| formula | space group | theory | remark | density of states within about 0.4 eV of the Fermi level [states/eV per atom] | spin polarisation near the Fermi level [%] | largest spin moment on one atom [μB] |
|---|---|---|---|---|---|---|
| Ca1 Fe2 Si2 | Fmmm | HSE06 | doubtful: the cell isn't fully relaxed | 0.367 | -3.77 | 2.654 |